Simulation summary

rhombohedral Rb₃BiF₆ (R3), neutral F vacancy (VF) (site 2 of 2), 30-atom supercell / DSH (remark: doubtful) / computed widest gap near the Fermi level: 4.342 eV
monoclinic GeS₂ (Pc), Ir dopant on a Ge site (IrGe) (site 5 of 6), substitution level 1/12 / PBEsol / change in volume per atom: 1.820 %
Cu9ZnGa2 (P4/mmm) / r2SCAN+rVV10 / density of states within about 0.4 eV of the Fermi level: 0.274 states/eV per atom
tetragonal CoPdSi(100) surface (P4/nmm), d_slab = 3.5 Å / r2SCAN+rVV10 / density of states within about 0.2 eV of the Fermi level: 0.572 states/eV per atom / spin polarisation near the Fermi level: -24.73 % / largest spin moment on one atom: 1.597 μB
BaZn₂Sb₂, (100)-oriented film, approximately 13 Å thick, indexed in the unit cell of the ordered structure / SOGGA / density of states within about 0.2 eV of the Fermi level: 0.379 states/eV per atom
rhombohedral V₂Ru₃Fe₃ (R3m), W dopant on a vanadium site (W_V) (14-fold site), substitution level 1/8 / r2SCAN (remark: doubtful: it includes the strain energy of another functional's geometry) / substitution energy: 0.80 eV
full-Heusler FeCo₂Ge, Ga dopant on a Co site (GaCo), substitution level 1/16 / r2SCAN / density of states within about 0.4 eV of the Fermi level: 0.390 states/eV per atom / spin polarisation near the Fermi level: -28.34 % / net spin moment of the cell: 47.95 μB / largest spin moment on one atom: 3.191 μB
monoclinic CaAl₂O₄ (P2₁/m) / DD-r2SCANH / computed widest gap near the Fermi level: 8.704 eV / computed gap between filled and empty levels: 8.704 eV
cubic Ti₃In(110) surface (Fm-3m), d_slab = 6.9 Å / PBEsol (remark: doubtful: the cell's symmetry or starting geometry may have kept it from a lower structure) / largest spin moment on one atom: 1.215 μB
tetragonal Fe₄Rh₅Zn(110) surface (P4/mmm), d_slab = 6.3 Å / PET-OMat-S (machine-learned potential) / surface energy: 1.90 J/m²
MgMnRhPt, (110) film, about 9 Å thick / HISS / computed band gap: 0.00 eV
tetragonal ordered InP₀.₂₅As₀.₂₅Sb₀.₅ (I-42m), neutral As vacancy (VAs), pure-element reservoirs, 32-atom supercell / HSE06 (remark: doubtful: it includes the strain energy of another functional's geometry) / formation energy: 2.97 eV
TiVAl2 (P4/mmm) / HSEsol / computed band gap: 0.00 eV
triclinic In₂NAs (P1), neutral F interstitial defect (Fᵢ), 24-atom supercell / HSE06 / computed gap between filled and empty levels: 0.000 eV
tetragonal La₂Ni₄AgP₃ (P-4m2), neutral antisite La on the Ni sublattice (LaNi) (site 1 of 3), 30-atom supercell / r2SCAN / mean outward shift of the defect site's first shell of neighbours: 0.333 Å / largest shift of a host atom: 0.334 Å
RhAgTe4 (P2/m), Cd substituting for Ag, 1 in 4 / PET-OMAD-S (machine-learned potential) / substitution energy: -0.31 eV